Computed values

Formula	Symmetry	Theory	DOS within ~0.2 eV of EF [states/eV per atom]
MnRuP2	Pmn21	PBEsol	0.573